{"formula": "calciotantite (CaTa4O11)", "case": "(10-10) surface, terminated by 2 O, with 2 O and 2 Ta beneath", "xc": "r2SCAN meta-GGA", "computed electronic band gap of the surface [eV]": 3.55}
{"formula": "(100)-oriented orthorhombic K2 Na3 P3 Si1 surface", "sg": "No. 62", "case": "K-terminated, with Na beneath", "xc": "r2SCAN+rVV10", "computed electronic band gap of the surface [eV]": 1.07}
{"formula": "(0001)-oriented zinc metagermanate ilmenite surface", "case": "Zn-terminated, with 3 O beneath", "xc": "r2SCAN meta-GGA", "computed electronic band gap of the surface [eV]": 3.19}
{"formula": "(110)-oriented orthorhombic N3 P1 Zn2 surface", "sg": "No. 36", "case": "terminated by half a plane of Zn, with N beneath", "xc": "r2SCAN meta-GGA", "computed electronic band gap of the surface [eV]": 2.27}
{"formula": "La6MoO12", "sg": "R-3", "case": "(21-34) surface, ending in 2 O over La6MoO8", "xc": "r2SCAN meta-GGA", "computed electronic band gap of the surface [eV]": 2.30}
{"formula": "(100)-oriented orthorhombic plumbous bromide surface", "case": "Br-terminated, with Br and Pb beneath", "xc": "r2SCAN+rVV10", "computed electronic band gap of the surface [eV]": 3.30}
{"formula": "gunningite (ZnSO4·H2O)", "case": "(010) surface, terminated by half a plane of Zn, with 2 O beneath", "xc": "r2SCAN meta-GGA", "computed electronic band gap of the surface [eV]": 5.25}
{"formula": "BaNb2O6", "sg": "C2221", "case": "(110) surface, ending in NbO2 over BaNbO3", "xc": "r2SCAN meta-GGA", "computed electronic band gap of the surface [eV]": 2.74}
{"formula": "InAlN2", "sg": "Pna21", "case": "(100) surface, ending in InN over Al", "xc": "r2SCAN meta-GGA", "computed electronic band gap of the surface [eV]": 1.36}
{"formula": "C12H12Cl4Cu2N6", "sg": "C2/c", "case": "(001) surface, ending in H over CH, H (out of CuH), C (out of C2H), C, Cl, N, C (out of CCl), CH (out of C2H), Cu (out of CuH), C and NH2Cl", "xc": "r2SCAN+rVV10", "computed electronic band gap of the surface [eV]": 1.23}
{"formula": "(100)-oriented zinc blende cadmium(II) telluride surface", "sg": "No. 216", "case": "terminated by half a plane of Cd, with Te beneath", "xc": "r2SCAN+rVV10", "computed electronic band gap of the surface [eV]": 1.17}
{"formula": "(201)-oriented monoclinic diantimony triselenide surface", "sg": "No. 12", "case": "Se-terminated, with Se and Sb beneath", "xc": "r2SCAN+rVV10", "computed electronic band gap of the surface [eV]": 0.60}
{"formula": "Ca2MoO4", "sg": "Pbca", "case": "(001) surface, ending in O over Ca", "xc": "r2SCAN+U", "computed electronic band gap of the surface [eV]": 1.58}
{"formula": "(10-11)-oriented trigonal Ca10 O24 P6 Te1 surface", "sg": "No. 147", "case": "terminated by O (out of CaO2), with Ca (out of CaO), O (out of CaO), O, PO, CaO (out of CaO2) and PO2 beneath", "xc": "r2SCAN meta-GGA", "computed electronic band gap of the surface [eV]": 3.70}
{"formula": "(111)-oriented orthorhombic Mo1 O4 Ta1 surface", "sg": "No. 65", "case": "terminated by 2 O, with TaMo beneath", "xc": "r2SCAN+U", "computed electronic band gap of the surface [eV]": 1.32}
{"formula": "(102)-oriented tetragonal Bi2 Cl1 O4 Tm1 surface", "sg": "No. 123", "case": "O-terminated, with O and Bi beneath", "xc": "r2SCAN meta-GGA", "remark": "4f levels left out", "computed electronic band gap of the surface [eV]": 1.94}
{"formula": "(001)-oriented monoclinic Cu1 La2 S4 surface", "sg": "No. 14", "case": "S-terminated, with La beneath", "xc": "r2SCAN meta-GGA", "computed electronic band gap of the surface [eV]": 1.81}
{"formula": "La2FeAlO6", "sg": "R-3", "case": "(10-14) surface, ending in 2 O over La2FeAlO2", "xc": "r2SCAN+U", "computed electronic band gap of the surface [eV]": 2.48}
{"formula": "ZnTe", "sg": "F-43m", "case": "(110) surface, ending in ZnTe over ZnTe", "xc": "r2SCAN+rVV10", "computed electronic band gap of the surface [eV]": 1.84}
{"formula": "(110)-oriented cubic Mg1 O6 Pb2 Te1 surface", "sg": "No. 225", "case": "terminated by 2 O, with Pb2MgTeO2 beneath", "xc": "r2SCAN meta-GGA", "computed electronic band gap of the surface [eV]": 3.36}
{"formula": "Sr6NbO8", "sg": "Fm-3m", "case": "(110) surface, ending in half a plane of Sr over 2 O", "xc": "r2SCAN meta-GGA", "computed electronic band gap of the surface [eV]": 0.28}
{"formula": "(0001)-oriented rhombohedral Sb2 Sn1 Te4 surface", "sg": "No. 166", "case": "Te-terminated, with Sb beneath", "xc": "r2SCAN+rVV10", "computed electronic band gap of the surface [eV]": 0.34}
{"formula": "(110)-oriented monoclinic zinc tungsten oxide surface", "sg": "No. 13", "case": "O-terminated, with O beneath", "xc": "r2SCAN meta-GGA", "computed electronic band gap of the surface [eV]": 3.03}
{"formula": "(011)-oriented orthorhombic C7H8BNO2 surface", "sg": "No. 19", "case": "terminated by H (out of CH2), with 2 H (out of CH3O), CH, CH, CHO (out of CH3O), 2 H, HO, C, C, CH (out of CH2) and CHB beneath", "xc": "r2SCAN+rVV10", "computed electronic band gap of the surface [eV]": 3.33}
{"formula": "(100)-oriented orthorhombic Ca3 O1 Si1 surface", "sg": "No. 62", "case": "Ca-terminated, with CaSiO beneath", "xc": "r2SCAN meta-GGA", "remark": "The ionisation energy lies outside the usual range, so it may be wrong", "computed electronic band gap of the surface [eV]": 0.15}
{"formula": "(001)-oriented tetragonal Cd1 Mg1 S4 Zn2 surface", "sg": "No. 121", "case": "terminated by half a plane of Zn, with 2 S beneath", "xc": "r2SCAN meta-GGA", "computed electronic band gap of the surface [eV]": 2.61}
{"formula": "(31-1)-oriented monoclinic Ca2 O8 Rh3 surface", "sg": "No. 12", "case": "terminated by 2 O, with Rh beneath", "xc": "r2SCAN meta-GGA", "computed electronic band gap of the surface [eV]": 0.23}
{"formula": "(010)-oriented orthorhombic gallium(II) oxide surface", "sg": "No. 44", "case": "terminated by half a plane of O, with Ga beneath", "xc": "r2SCAN meta-GGA", "computed electronic band gap of the surface [eV]": 2.09}
{"formula": "(100)-oriented orthorhombic Cr1 La1 Se3 surface", "sg": "No. 62", "case": "Se-terminated, with La beneath", "xc": "r2SCAN meta-GGA", "computed electronic band gap of the surface [eV]": 0.20}
{"formula": "(111)-oriented triclinic Fe3F8·2H2O surface", "sg": "No. 2", "case": "terminated by 2 H, with O, half a plane of F and F beneath", "xc": "r2SCAN+U", "computed electronic band gap of the surface [eV]": 0.51}
{"formula": "(100)-oriented cubic Ge1 Ir1 Mn1 Ti1 surface", "sg": "No. 216", "case": "terminated by half a plane of MnIr, with TiGe beneath", "xc": "r2SCAN meta-GGA", "computed electronic band gap of the surface [eV]": 0.00}
{"formula": "FeTi2O5", "sg": "Cmcm", "case": "(100) surface, ending in FeTi2O5 over FeTi2O5", "xc": "r2SCAN+U", "computed electronic band gap of the surface [eV]": 1.46}